| formula | symmetry | theory | result |
|---|---|---|---|
| monoclinic Cd2(SO4)(OH)2 | P21/c, No. 14 | r2SCAN | principal EFG component Vzz at the S site -0.63 ×10²¹ V/m²; η of the EFG at S 0.57; modulus of the sulfur nuclear quadrupole coupling e²Qq/h 1.06 MHz; S NQR frequency ν_NQR (highest line) 0.556 MHz |
| monoclinic TiPtZn2 | P21/m, No. 11 | r2SCAN | shortest Zn–Zn distance 2.54 angstrom; shortest Ti–Pt bond length 2.58 angstrom |